DFT-PBEsol run on MgIn2AlSn2 [Ibam] finished: volume = 24.6 Å³ per atom
PET-OMat-S (machine-learned potential) run on ThPb [R-3m] finished: energy relative to the P4/mmm structure = 119.4 meV/atom
SG4 run on Mg₂TiHg [P4/mmm] finished: elastic constant C13 = 52.25 GPa, elastic constant C33 = 106.9 GPa, elastic constant C44 = 57.76 GPa, Poisson's ratio (Hill average) = 0.291
DFT-PBEsol run on W₂VO₆ [P4₂/mnm] (remark: doubtful) finished: volume = 10.6 Å³ per atom
DFT-PBEsol run on Cd₂SSe [P3m1] finished: volume = 26.5 Å³ per atom
DFT-r2SCAN run on Ru5NiSi6 [C2/m], -2% uniaxial strain along [010] finished: lattice constant a = 12.39 Å, lattice constant b = 4.033 Å, lattice constant c = 7.147 Å, density = 8.312 g/cm³, mean distance to the nearest neighbour = 2.474 Å, shortest distance from Ni to its first shell of neighbours = 2.460 Å
DFT-r2SCAN run on Pb₂SnZnTe₄ [P4/mmm], at 4 GPa finished: lattice constant a = 4.379 Å, lattice constant c = 12.27 Å, density = 7.827 g/cm³, mean distance to the nearest neighbour = 2.980 Å, shortest distance from Pb to its first shell of neighbours = 3.010 Å, longest distance from Pb to its first shell of neighbours = 3.126 Å
TM run on TiRh₂Al₅ [Cm] (remark: doubtful: it includes the strain energy of another functional's geometry) finished: formation energy = -0.51 eV per atom